Calculated properties

clean Ge(100)-p(2×2) with buckled dimers, N atom (in N2, which has no bond to the surface; bonded to N; one of 2 alike) of reacted N2O (split into N2 (with no bond to the surface) and O (on Ge)), coverage = 0.78/nm2 by HSE06 ΔSCF on r2SCAN+rVV10 geometries (remark: not checked against measurements; other products may be lower; less sure, as electrons probably drifted into a level that the hole pulls down; a charge-transfer final state, so the main line may lie higher) -> N 1s core-electron binding energy shift (ΔCEBE) relative to N bound to N in an isolated N₂O molecule -2.69 eV
beta-gallium oxide, Vac_{O}–N_{O}, charge -1, on the O site with 3 Ga at 1.84 to 1.94 Å and the O site with 4 Ga at 1.87 to 2.07 Å, atom: N with 4 Ga at 1.86 to 1.98 Å, part of the defect by HSE06 ΔSCF on r2SCAN geometries (remark: such values missed their lab check) -> N 1s core-level binding energy shift relative to substitutional N on the O site in charge state -1 0.26 eV
HfO₂ (amorphous, 6.7 surface OH per nm²), N atom (bonded to H and 2 C, and to Hf of the surface) of intact adsorbed HNMe2, coverage = 0.84/nm2 by PBEsol ΔSCF on r2SCAN+rVV10 geometries (remark: not checked against measurements; one small patch, and a learned potential made the glass) -> core-level N 1s binding-energy shift (relative to N bonded to H and 2 C in gaseous HNMe2) -0.19 eV
dehydrated a-SiO₂ surface carrying free OH groups (1.4 per nm²) alongside strained, exposed Si atoms, N atom (bonded to 2 H and N) of intact adsorbed N2H4, coverage = 0.69/nm2 by r2SCAN ΔSCF on r2SCAN+rVV10 geometries (remark: not checked against measurements; one small patch, and a learned potential made the glass; the surface is metastable, as it has a lower form) -> N 1s XPS chemical shift referenced to the N atom bonded to N and 2 H in the free N₂H₄ molecule 1.10 eV, N 1s BE shift due to initial-state effects (ref. N bound to 2 H and N in N₂H₄ vapour) 2.12 eV, N 1s BE shift due to final-state effects (ref. N bound to 2 H and N in N₂H₄ vapour) -1.02 eV
bare RuAl(110), N atom (bonded to 3 C and Al) of intact adsorbed AlH3(NMe3), coverage 1.00 per nm² by PBEsol ΔSCF on r2SCAN+rVV10 geometries (remark: not checked against measurements; partly dissociated, with a bond stretched by over 18%; the hole is probably overscreened in this small cell) -> core-level N 1s binding-energy shift (relative to N bonded to 3 C and Al in gaseous AlH3(NMe3), after adding the adsorbate-free surface's work function) -0.78 eV
bare Ru(0001) surface, N atom (bonded to 2 C and Sn, and to Ru of the surface; one of 2 alike) of intact adsorbed Sn(NMe2)4, coverage = 0.99/nm2 by r2SCAN ΔSCF on r2SCAN+rVV10 geometries (remark: not checked against measurements; partly dissociated, with a bond stretched by over 18%; at best metastable, as a reacted form is lower) -> vacuum-referenced N 1s binding-energy shift (using the adsorbate-free surface work function) relative to N bonded to 2 C and Sn in gaseous Sn(NMe2)4 -0.74 eV, initial-state effect on the N 1s XPS shift from N bound to 2 C and Sn in the free Sn(NMe2)4 molecule, vacuum-referenced by adding the adsorbate-free surface's work function 1.79 eV, final-state (screening) part of the N 1s shift (relative to N bonded to 2 C and Sn in gaseous Sn(NMe2)4, after adding the adsorbate-free surface's work function) -2.53 eV
Si2N2O in Cmc21, N on O's site next to N on O's site, charge 0, atom: N with 1 N at 1.57 Å and 2 Si at 1.75 to 1.76 Å, part of the defect by PBEsol ΔSCF on r2SCAN geometries (remark: such values missed their lab check) -> N 1s core-level shift relative to the perfect crystal 0.67 eV
h-BN on monolayer WSe2, N atom (bonded to 3 B at 1.44 Å; 5.1 Å into the h-BN from the interface) in a stack by HSE06 ΔSCF on HSE06+D3(BJ) geometries (remark: atoms' shifts narrowly missed their lab check; one small model of the interface) -> core-level N 1s binding-energy shift (relative to the mean line inside the h-BN) 0.00 eV
Al₀.₂₅Ga₀.₇₅N capped with Si₃N₄ on its polar surfaces, N atom (bonded to 4 Ga at 1.94 to 1.96 Å; 1.3 Å into the Al0.25Ga0.75N from the interface at the metal face (0001) of Al0.25Ga0.75N) in a stack by PBEsol ΔSCF on HSE06 geometries (remark: atoms' shifts narrowly missed their lab check; one small model of the interface) -> ΔBE(N 1s) vs. the Al₀.₂₅Ga₀.₇₅N interior mean 0.16 eV, N 1s XPS shift (initial-state part, referenced to the average peak position inside the Al₀.₂₅Ga₀.₇₅N) 0.26 eV, final-state part of the N 1s CLS (vs. Al₀.₂₅Ga₀.₇₅N interior mean) -0.10 eV
non-crystalline Al₂O₃ layer over a non-crystalline Si₃N₄ underlayer, N atom (bonded to 1 Si at 1.71 Å and 3 Al at 1.85 to 1.98 Å; 0.6 Å into the amorphous Al2O3 from the interface) in a stack by r2SCAN ΔSCF on HSE06 geometries (remark: atoms' shifts narrowly missed their lab check; one small model of the interface; the band offset between the layers probably has the wrong sign) -> N 1s CLS vs. mean BE inside a-Si₃N₄ -0.01 eV
tungstenite (tungsten disulfide) in P6₃/mmc, no. 194, Vac_{S}–N_{S}, 2H polytype, at the measured lattice, charge -1, atom: N with 3 W at 1.99 to 2.05 Å, part of the defect by HSE06 ΔSCF on r2SCAN geometries (remark: such values missed their lab check) -> N 1s core-level binding energy shift relative to substitutional N on the S site in charge state -1 0.14 eV
GaN capped with SiO₂ on its polar surfaces, N atom (bonded to 1 H at 1.01 Å and 3 Ga at 1.95 to 1.96 Å; bonded to the added H; 3.5 Å into the GaN from the interface at the N face (000-1) of GaN) at interstitial H (charge +1; 2.5 Å into the GaN from the interface at the N face (000-1) of GaN) in a stack by r2SCAN ΔSCF on HSE06 geometries (remark: atoms' shifts narrowly missed their lab check; one small model of the interface) -> N 1s core-level shift relative to the same atom in the defect-free structure 1.20 eV